Calculated properties

compound & space group & system & method & remark & result \\
\hline
SnSeTe & P3m1 & - & LDA & - & average volume per atom 26.5 A^3/atom \\
VSnSe$_4$ & - & isolated sheet, +1% in-plane uniaxial strain perpendicular to the shortest lattice vector & WC & doubtful & spin polarisation in the vicinity of the Fermi level 54.21 %; largest atomic spin magnetic moment 1.072 μ_B \\